Formula; Space group; Theory; Compression modulus [GPa]
Cs2NiP2; Cmcm; DFT-r2SCAN; 21